{"compound": "AuGaTe3", "space_group": "No. 2", "system": "(010) slab, 12.8 Å thick", "method": "mBEEF", "electron affinity [eV]": 4.8}
{"compound": "Ag2HgSI2", "space_group": "No. 36", "system": "(100) slab, 20.3 Å thick", "method": "DFT-LDA", "electron affinity [eV]": 4.6}
{"compound": "LaAuS2", "space_group": "C2/m", "system": "(010) surface, 9.2 Å film", "method": "HSE", "electron affinity [eV]": 3.2}
{"compound": "MgBeZn2Te4", "space_group": "No. 156", "system": "(11-20) slab, 6.4 Å thick", "method": "r²SCAN", "electron affinity [eV]": 3.4}
{"compound": "TlI3", "space_group": "Pnma", "system": "(010) surface, 12.4 Å film", "method": "GGA-PBEsol", "electron affinity [eV]": 4.4}
{"compound": "Pt4S3Se3Te2", "space_group": "No. 8", "system": "free-standing 2D crystal, 2-layer stack", "method": "HSE06+D3(BJ)", "remark": "doubtful", "electron affinity [eV]": 5.3}
{"compound": "Ca2SF2", "space_group": "No. 164", "system": "(11-20) slab, 9.7 Å thick", "method": "HISS", "electron affinity [eV]": 1.2}
{"compound": "zinc metasilicate", "space_group": "No. 160", "system": "(11-20) slab, 9.4 Å thick", "method": "HSE", "electron affinity [eV]": 3.4}
{"compound": "K2SCl4Br2", "space_group": "No. 87", "system": "(101) slab, 17.0 Å thick", "method": "GGA-PBEsol", "electron affinity [eV]": 4.4}
{"compound": "In4GaAs4Sb", "space_group": "No. 8", "system": "(010) slab, 6.5 Å thick", "method": "HSE", "electron affinity [eV]": 4.3}
{"compound": "B4PAsSb2", "space_group": "No. 160", "system": "(11-20) slab, 3.5 Å thick", "method": "HSE", "electron affinity [eV]": 3.8}
{"compound": "LaCoSb2", "space_group": "No. 129", "system": "(100) slab, 4.3 Å thick", "method": "r²SCAN", "electron affinity [eV]": 4.2}
{"compound": "In2HfCl2Br4", "space_group": "No. 12", "system": "(110) slab, 11.7 Å thick", "method": "r²SCAN", "electron affinity [eV]": 3.7}
{"compound": "As4S3Te3", "system": "free-standing 2D crystal", "method": "r2SCAN+D3(BJ)", "remark": "doubtful", "electron affinity [eV]": 5.0}
{"compound": "GaPbIO6", "space_group": "No. 149", "system": "(11-20) slab, 5.2 Å thick", "method": "r2SCAN+rVV10", "electron affinity [eV]": 4.2}
{"compound": "Ge3Se4", "space_group": "No. 12", "system": "(010) slab, 5.6 Å thick", "method": "PBEsol+D3(BJ)", "electron affinity [eV]": 4.5}
{"compound": "A-lanthanum sesquioxide", "system": "(10-11) slab, 8.9 Å thick", "method": "GGA-PBEsol", "electron affinity [eV]": 1.0, "experiment": "La2O3 (P-3m1): electron affinity 1.9 eV"}
{"compound": "In5P3As2", "space_group": "No. 5", "system": "(100) slab, 9.4 Å thick", "method": "optB88-vdW", "electron affinity [eV]": 3.8}
{"compound": "CsAuC2", "space_group": "No. 123", "system": "(110) slab, 10.0 Å thick", "method": "HSE", "electron affinity [eV]": 2.3}
{"compound": "Sr2MnO3F", "space_group": "No. 129", "system": "(100) slab, 3.8 Å thick", "method": "r2SCAN+rVV10", "remark": "not the ground state", "electron affinity [eV]": 3.4}
{"compound": "K2PbSeTe", "space_group": "No. 11", "system": "(010) slab, 13.5 Å thick", "method": "PBEsol+D3(BJ)", "electron affinity [eV]": 2.7}
{"compound": "PbCd3Se2Te2", "space_group": "No. 38", "system": "(010) slab, 5.0 Å thick", "method": "HSEsol", "electron affinity [eV]": 4.1}
{"compound": "hafnium(IV) oxide", "space_group": "No. 60", "system": "(010) slab, 11.4 Å thick", "method": "DFT-LDA", "electron affinity [eV]": 3.1, "experiment": "HfO2 (phase not stated): electron affinity 2.5 eV"}
{"compound": "MgCdZn4O6", "space_group": "No. 12", "system": "(100) slab, 19.5 Å thick", "method": "HSE", "remark": "doubtful: the run may have ended in a false, metastable or unconverged electronic or spin state", "electron affinity [eV]": 3.9}